Compound & Space group & System & Theory & Density of states within about 0.4 eV of the Fermi level [states/eV per atom] \\
\hline
CoGa5 & I4/mcm & neutral B interstitial, 24-atom cell & mBEEF & 0.228 \\